Simulation summary

Ga5PtSc3 in P-62m by GGA-PBEsol -> enthalpy of formation -0.8 eV per atom
NiFeZrSi2 in I-4m2 by r²SCAN+rVV10 -> enthalpy of formation -0.7 eV per atom
ZnAg3Sc2Mg2 in P-4m2 by GGA-PBEsol -> enthalpy of formation -0.3 eV per atom
Tl2KRbBr3Cl in Pm by PET-MAD-S 1.6 (machine-learned potential) -> enthalpy of formation -1.6 eV per atom
SrIn2Se4 in I422 by BEEF-vdW -> enthalpy of formation -1.0 eV per atom
LuAlSn in P-6m2 by LDA -> enthalpy of formation -0.4 eV per atom
Ti3N in P6322 by BEEF-vdW -> enthalpy of formation -0.9 eV per atom
Au8TaSc in P4/m by r²SCAN -> enthalpy of formation -0.3 eV per atom